Na<sub>2</sub>PdP<sub>2</sub>O<sub>7</sub> (C2/c, no. 15)
functional: r²SCAN shifted to the HSE06 gap
refractive index at 589 nm (along c): 1.67
refractive index at 589 nm (perpendicular to the bc plane): 1.72
refractive index at 589 nm (along b): 1.72

VCl<sub>3</sub>·6H<sub>2</sub>O (P2<sub>1</sub>/c, no. 14)
functional: r²SCAN+U+rVV10 shifted to the HSE06 gap
refractive index at 589 nm (at 35° from c): 1.59
refractive index at 589 nm (along b): 1.60
refractive index at 589 nm (at 42° from a): 1.67

C<sub>19</sub>H<sub>13</sub>ClO (Pc, no. 7)
functional: r²SCAN+rVV10 shifted to the HSE06 gap
refractive index at 589 nm (at 23° from c): 1.59
refractive index at 589 nm (along b): 2.29
refractive index at 589 nm (at 29° from a): 2.35

LaGaSe<sub>2</sub> (Pm, no. 6)
functional: r²SCAN+rVV10 shifted to the HSE06 gap
refractive index at 589 nm (at 4° from c): 4.01
refractive index at 589 nm (nearly perpendicular to the bc plane): 4.18
refractive index at 589 nm (along b): 4.75

rhombohedral USc<sub>2</sub>NaO<sub>6</sub> (R3, #146)
functional: r²SCAN+U shifted to the HSE06 gap
refractive index at 589 nm (across c): 2.05
refractive index at 589 nm (along c): 2.01

SrRh<sub>2</sub>O<sub>6</sub> (P-31m, no. 162)
functional: r²SCAN shifted to the HSE06 gap
refractive index at 589 nm (across c): 2.54
refractive index at 589 nm (along c): 2.18

Ba<sub>2</sub>YScO<sub>5</sub> (Cmc2<sub>1</sub>, no. 36)
functional: r²SCAN shifted to the HSE06 gap
refractive index at 589 nm (along a): 1.99
refractive index at 589 nm (along b): 1.98
refractive index at 589 nm (along c): 1.96

Na<sub>5</sub>NiO<sub>2</sub>S (P4/mmm, no. 123)
functional: r²SCAN shifted to the HSE06 gap
refractive index at 589 nm (across c): 1.83
refractive index at 589 nm (along c): 1.80